Task: estimate the PBE result for the (11-20) surface of WMoN2 (P3m1) (4.2 Å film).
Answer: density of states within about 0.2 eV of the Fermi energy 0.456 states/eV per atom